Simulation summary

HSE06 ΔSCF on r2SCAN geometries run on monoclinic HfO₂ in #14, Cu on the Hf site, charge -3, atom: O with 2 Hf at 1.95 to 2.02 Å and 1 Cu at 1.97 Å, 2.0 Å from the defect (remark: such values missed their lab check) finished: core-level O 1s binding-energy shift (relative to the same site in the perfect crystal) = -1.12 eV, core-level O 1s binding-energy shift (relative to the mean over O's sites in the perfect crystal) = -1.38 eV
RPBE//r2SCAN+rVV10 run on (0001) surface of β-Si₃N₄ terminated by F (6.0 nm⁻²) and NH (6.0 nm⁻²), etch step (*N)2(*NH)SiF + H2O(g) → (*N)2SiF(OH)···*NH2 (H2O adding across the Si-N back bond (to *NH)), simulation cell of 1.50 nm² (remark: r2SCAN+rVV10 missed its lab check on barriers) finished: activation barrier (from the adsorbed state) = 1.94 eV, transition-state energy (relative to the separated reactants) = 1.89 eV, reverse barrier = 0.65 eV